Computed values

## Bi_4 on clean Si(100)-p(2×2) with buckled dimers, most stable structure located, not reacted with the substrate
rev-vdW-DF2 results
remark: the same calculation in r2SCAN+rVV10 missed its lab check
E_b = [n E_adatom/slab − E_cluster/slab − (n − 1) E_slab]/n: 0.63 eV
reaction energy for cluster(N) → cluster(N−1) + isolated adatom, all adsorbed: 0.77 eV
average energy per atom needed to remove all atoms of the cluster from the surface to vacuum as free atoms: 3.38 eV
E_2 + E_2 − E_N (adsorbed clusters, N the total number of atoms): -0.60 eV

## bare Rh(111), Cl atom (bonded to 3 Rh of the surface; one of 2 alike) of the adsorbed product of the step WCl4* → WCl3* + Cl* (earlier: WCl5 dissociates at its bond to Cl), coverage 1.01 per nm²
r²SCAN on r²SCAN+rVV10 geometries results
remark: the product may have lower forms
ground-state q_Bader(Cl): -0.40 e
Cl Bader charge (core-hole state, incl. hole charge): 0.00 e
adsorbate Bader electron gain in the core-hole state (overstates charge transfer): 0.68

## V_N near the interface of SiO₂ and Si₃N₄, with SiO₂ on top, 1.8 Å into the a-Si₃N₄ from interface 1
DFT-r2SCAN results
remark: one site in one model; the defect moves or rebonds away from this site; the same calculation in HSE06 missed its lab check
thermodynamic charge-state transition energy (+1/-1) measured from the valence band top of amorphous Si₃N₄: 1.75 eV

## non-crystalline InGaZnO₄ formed by cooling at 270 kelvin per picosecond, O atom (bonded to 1 In, 1 Ga and 1 Zn; 3.41 Å from the defect) at interstitial H (charge +1; as a hydroxyl; nearest metals Zn at 2.6 Å, In at 2.6 Å, In at 2.7 Å, Zn at 2.9 Å and Ga at 3.2 Å)
DFT-r2SCAN results
remark: such values missed their lab check; a learned potential made the glass; includes a lasting rearrangement of the glass
¹⁷O NMR quadrupolar coupling parameter C_Q: 4.03 MHz
quadrupolar asymmetry parameter η_Q: 0.44

## interstitial-type O defect near the boundary of non-crystalline Al₂O₃ on non-crystalline In₃GaZn₂O₈, a-In₃GaZn₂O₈, 7.3 Å from interface 2, neighbours 1 In + 1 O + 1 Zn at q = +2, 2 In + 2 Zn at q = -2
HISS results
remark: one site in one model; the glass itself may hold the carrier; the same calculation in HSE06 missed its lab check
thermodynamic charge-state transition energy (0/-2) measured from the valence band top of amorphous In₃GaZn₂O₈: 2.28 eV

## amorphous phase of In-Ga-Zn-O with 3:1:2 cation stoichiometry, mean spectrum of 8 random O atoms, pristine, quenched model 6, 1 eV broadening, energies calibrated against the measured ZnO peak
LAK with a full core hole on r²SCAN geometries results
remark: such values missed their lab check; a learned potential made the glass
rising-edge energy at 0.25 Mb in the O K-edge absorption spectrum: 531.79 eV
O K-edge XAS centroid (528–548 eV): 538.45 eV
position of the only O K-edge absorption peak: 534.3 eV

## β-gallium sesquioxide in C2/m, (Fe(Ga) + F(O)) complex, charge +1, spin 5/2, on the O site with 3 Ga at a mean 1.91 Å and the Ga site with 6 O at a mean 2.00 Å, about C1 symmetry, nucleus: F with 2 Ga at 1.92 to 2.20 Å and 1 Fe at 2.19 Å, part of the defect, 2.19 Å from the atom with the most spin
r²SCAN on HSE06 geometries results
site spin magnetisation (Voronoi-cell integration): 0.042 electrons

## amorphous In-Zn mixed oxide with a molar In-to-Zn ratio of 1:1, In atom (bonded to 6 O; 3.92 Å from the defect) at interstitial H (charge -1; as H on metal; nearest metals In at 1.9 Å, In at 2.0 Å, In at 2.6 Å, In at 3.2 Å and In at 3.5 Å)
DFT-r2SCAN results
remark: not checked against measurements; a learned potential made the glass; usually not the lowest form at this charge; without the cell's charged background, about 0.2 eV higher per unit of positive charge; with the core hole its sign may differ
initial-state In 1s core-level binding energy shift relative to the In average in the defect-free film: -0.10 eV
In 1s binding energy shift without final-state effects, relative to the same atom in the absence of the defect: -0.06 eV